Computed values

[TASK] O vacancy with 2 N in place of 2 O beside it near the interface of amorphous Al2O3 on bixbyite In2O3(001), in bixbyite In2O3, 0.0 Å from interface 1 (remark: one site in one model; a metastable level in HSE06; involves a charge at which two N have bonded as N2 or its anion; includes a wider rearrangement of the stack; the same calculation in HSE06 missed its lab check): thermodynamic charge transition level ε(+6/+5) above the valence-band maximum of bixbyite In2O3 = 0.74 eV, thermodynamic charge transition level ε(+5/+4) above the valence-band maximum of bixbyite In2O3 = 0.17 eV